[r2SCAN on r2SCAN+rVV10 geometries] freestanding ZrO2 membrane with (101) faces and 5 cation layers, derived from the tetragonal P42/nmc polymorph, indices based on a 3.6 × 3.6 × 5.2 Å unit cell, +1.5% in-plane biaxial strain, no adsorbates (remark: not checked against measurements; it may have no barrier to the lower form; only metastable): γ_surf (mean of both faces, relative to the equally strained crystal) = 1.3 J m-2, energy with respect to strain-free monoclinic bulk (P21/c) = 468.9 meV per cation, size of the vacuum-level shift from one face to the other = 0.01 eV
[LDA on r2SCAN+rVV10 geometries] M-phase (P21/c) HfO2 (-101) film with 5 layers of metal ions and vacuum on both sides, uncovered surfaces (remark: not checked against measurements): γ_surf (mean of both faces) = 1.7 J m-2, energy measured from that of the bulk P21/c monoclinic structure = 744.1 meV per cation, size of the vacuum-level shift from one face to the other = 0.00 eV
[HSE06 on r2SCAN+rVV10 geometries] M-phase (P21/c) Hf0.5Zr0.5O2 (010) film with 6 layers of metal ions and vacuum on both sides, ordering: alternating Hf/Zr planes, added O (as peroxide): 2 per face per cell, cell area: 27 Å² (remark: not checked against measurements): γ_surf (mean of both faces, relative to the crystal and free O2 at 0 K) = 1.6 J m-2, energy measured from the monoclinic (P21/c) bulk and a reservoir of free O2 at 0 K = 451.1 meV per cation, energy of the peroxide-bearing film minus that of the bare film and the O2 consumed, per added O = 0.230 eV, size of the vacuum-level shift from one face to the other = 0.02 eV, Δ(E_vac − E_VBM) relative to the bare film (bulk VBM, mean of the two faces) = 0.06 eV